H2 adsorbed on non-crystalline SiO2 with 4.1 OH nm⁻², on which O-H* + WF6 → O-WF5* + HF has taken place (1.45 nm² supercell) was studied in transition-state theory on rev-vdW-DF2//r2SCAN+rVV10 (remark: not checked against measurements; one patch of a glass that a learned potential made; the reference surface relaxed to a lower form; the slab has a lower form), where its log10 of the first-order rate constant for molecular desorption in s⁻¹ at 250 °C equals 12.9, its log10 of the first-order rate constant for molecular desorption in s⁻¹ at 350 °C equals 12.9 and its log10 of the first-order rate constant for molecular desorption in s⁻¹ at 450 °C equals 12.8.